First-principles data

When YMg11Cu (C2/m) is calculated with r²SCAN, the nearest-neighbour bond length d(Mg–Cu) is 2.79 Å, the nearest-neighbour Mg–Mg distance is 2.84 Å and the nearest-neighbour bond length d(Y–Mg) is 3.51 Å.

When HfZr₃Si₄ (hafnium zirconium silicide) (Pm) is calculated with HSE06, the theoretical electronic band gap Eg with SOC included is 0.00 eV.

We ran r²SCAN on intermetallic Ba₂RhGa₇ (P-4m2) and found that its Ba 5d projected DOS at the Fermi level (states/eV per Ba atom) is 0.28, its Rh 4d projected DOS at the Fermi level (states/eV per Rh atom) is 0.61, its Ga 4s projected DOS at the Fermi level (states/eV per Ga atom) is 0.053 and its Ga 4p projected DOS at the Fermi level (states/eV per Ga atom) is 0.21.

We ran r2SCAN+rVV10 on C19H16N2 (P-1) and found that its mean Bader charge on carbon atoms is 0.09 e, its mean Bader charge on hydrogen atoms is 0.07 e and its mean Bader charge on nitrogen atoms is -1.35 e.

We ran r²SCAN on La₆CoIn₂C (lanthanum cobalt indium carbide) (R-3) and found that its enthalpy of formation is -0.34 eV atom⁻¹.

When intermetallic YCr₂Al₂₀ (Fd-3m) is calculated with r²SCAN, the mean Bader charge on yttrium atoms is 1.47 e, the mean Bader charge on chromium atoms is -1.59 e and the mean Bader charge on aluminum atoms is 0.09 e.

When La₆Mg₂₃Si (lanthanum magnesium silicide) (Fm-3m) is calculated with r²SCAN, the enthalpy of formation is -0.18 eV atom⁻¹.

When CaYbFeN₂ (calcium ytterbium iron nitride) (C2/m) is calculated with r²SCAN, the average volume per atom is 15.0 A^3/atom.

We ran r²SCAN on Nb₄BC₂ (Cmcm) (remark: metallic, and in good metals electrons carry most of the heat) and found that its Pugh's ratio B/G is 1.86, its P-wave velocity VP is 7.66 km/s, its transverse wave speed cT is 4.29 km/s, its mean sound speed is 4.77 km/s, its Debye temperature is 610 K and its glass limit of κ_lat is 1.7 W/mK.

When Sr₃Rh₄As₄ (strontium rhodium arsenide) (Pmmm) is calculated with r²SCAN, the hyperbolic spectral bandwidth Δ(ħω) is 0.00 eV and the mean interband ε″ (800–2500 nm) is 29.

When Zr₉Al₄O₃ (zirconium aluminum oxide) (P6₃/mmc) is calculated with r²SCAN, the volume-specific absorption cross-section σ_abs/V of a small sphere in H₂O (400–700 nm) is 12 μm²/μm³ and the volume-specific absorption cross-section σ_abs/V of a small sphere in H₂O (700–1350 nm) is 4.6 μm²/μm³.

We ran r2SCAN+rVV10 on SrLaAuTe₃ (strontium lanthanum gold telluride) (Cmcm) and found that its K0 is 40 GPa.

We ran r2SCAN+rVV10 on Cu(HSeO₃)₂·2H₂O (P2₁/c) and found that its electron effective mass m* (in-plane) is 36 m_e, its density-of-states mass of conduction electrons is 24 m_e, its effective density of states at the conduction band edge at 300 K is 2.9e+21 cm^-3, its energy separation to the next conduction band of the same spin is 1.88 eV, its effective mass (holes) is 18 m_e and its mh* (∥ layers) is 14 m_e.

When TlFe₂Se₂ (thallium iron selenide) (Cmcm) is calculated with r²SCAN, the Tl 6s orbital occupancy per atom is 1.9, the barycentre of the filled part of the Tl 6s band referenced to the valence band edge Ev is -6.05 eV, the Tl 6p orbital occupancy per atom is 1.0, the Fe 3d orbital occupancy per atom is 6.6, the barycentre of the filled part of the Fe 3d band referenced to the valence band edge Ev is -3.12 eV and the Se 4p orbital occupancy per atom is 4.7.

We ran r²SCAN on Y₂AsSe (P4/mmm) and found that its Y 4d orbital occupancy per atom is 2.1, its As 4s orbital occupancy per atom is 1.5, its band center ε_4s − EF of occupied As states is -11.42 eV, its As 4p orbital occupancy per atom is 4.0, its band center ε_4p − EF of occupied As states is -3.29 eV and its Se 4p orbital occupancy per atom is 4.6.

When intermetallic LaNiCu₂ (R3m) is calculated with r²SCAN, the enthalpy of formation is -0.18 eV atom⁻¹.

When CaPt₃Ge₂ (calcium platinum germanide) (P6/mmm) is calculated with r²SCAN, the average volume per atom is 18.1 A^3/atom.

When Ba₃Ti₃O₈ (barium titanium oxide) (P-1) is calculated with r2SCAN+U, the elastic stiffness C11 is 275 GPa, the elastic stiffness C12 is 80.3 GPa, the elastic stiffness C13 is 84.6 GPa, the elastic stiffness C22 is 226 GPa, the elastic stiffness C23 is 75.7 GPa and the elastic stiffness C33 is 251 GPa.

We ran r²SCAN on Ti6Ir5Cu (Cmmm) and found that its N(EF) is 0.78 per eV per atom.

When intermetallic HfZr₅In₃ (P6₃/mcm) is calculated with r²SCAN, the K0 is 106 GPa.

When Tl₃OsBr₂Cl₆ (C2/m) is calculated with r2SCAN+rVV10 shifted to the HSE06 gap, the refractive index in the long-wavelength limit is 2.87, the clamped-ion dielectric permittivity ε(∞) is 8.23, the refractive index n (λ = 589 nm) is 2.02, the zero-frequency electronic birefringence Δn(0) is 0.550, the birefringence Δn at 589 nm is 0.244 and the energy at which direct absorption first reaches 1 per micrometre is 0.83 eV.

We ran HSE06 on RaPb(BO₃)₂ (R-3) and found that its theoretical direct gap Eg^dir is 3.85 eV, its theoretical electronic band gap Eg with SOC included is 3.45 eV and its theoretical smallest direct gap including spin–orbit coupling (SOC) is 3.86 eV.

When strontium tantalum oxynitride (SrTaO₂N) (C222₁) is calculated with r²SCAN, the nearest-neighbour bond length d(Ta–N) is 1.97 Å, the nearest-neighbour bond length d(Ta–O) is 2.01 Å and the nearest-neighbour bond length d(Sr–O) is 2.60 Å.

We ran r²SCAN on intermetallic HfTaCr (Imma) and found that its unscreened free-carrier plasma energy ħω_p is 3.37 eV, its minimum unscreened plasma energy over polarizations is 3.11 eV, its lowest plasmon frequency is 19.61 eV, its plasmonic FOM (−Re ε/Im ε) at 633 nm is 0.03, its solar absorptance αs (opaque) is 39 % and its daylight transmission at 10 nm thickness is 16 %.

When Mn₃Cr₂V(PO₄)₆ (P1) is calculated with HSE06, the theoretical band gap is 1.44 eV.

We ran r²SCAN on D03 YMg₃ and found that its wavelength of the reflectance dip is 460 nm and its R at the reflectance dip is 49 %.

When NaO2 (Pnnm) is calculated with r2SCAN shifted to the HSE06 gap, the refractive index along the a axis at 589 nm is 1.59, the refractive index along the b axis at 589 nm is 1.58 and the refractive index nc at 589 nm is 1.48.

When TlSn(SO4)2 (R-3) is calculated with r2SCAN shifted to the HSE06 gap, the refractive index in the long-wavelength limit is 1.85, the clamped-ion dielectric permittivity ε(∞) is 3.43, the refractive index n (λ = 589 nm) is 1.87, the zero-frequency electronic birefringence Δn(0) is 0.045, the birefringence Δn at 589 nm is 0.009 and the energy at which direct absorption first reaches 1 per micrometre is 1.41 eV.

We ran r2SCAN+U on Mn₃CrO₆ (manganese chromium oxide) (P1) and found that its elastic stiffness C44 is 76.9 GPa, its elastic stiffness C55 is 90.1 GPa, its elastic stiffness C66 is 85.8 GPa, its elastic stiffness C14 is 3.4 GPa, its elastic stiffness C15 is 0.1 GPa and its elastic stiffness C16 is 11.3 GPa.

When intermetallic Ti₄Mo₃Pd (Pmmm) is calculated with r²SCAN, the bulk resistivity times mean free path along the axis where the product is largest is 11.6 ×10⁻¹⁶ Ω m².

When BiIn₄SnS₈ (bismuth indium tin sulfide) (R3m) is calculated with r2SCAN+rVV10, the wavelength of the reflectance dip is 530 nm and the R at the reflectance dip is 24 %.

We ran r2SCAN+rVV10 on BiBr₂Cl (C2/m) and found that its mdh* is 2.4 m_e, its valence band effective density of states Nv at 300 K is 9.6e+19 cm^-3 and its ΔE(VB1–VB2) is 0.10 eV.